CuCo₂BiO₄ (space group C2/m, monoclinic) | DFT-PBEsol | calculated band gap: 0.00 eV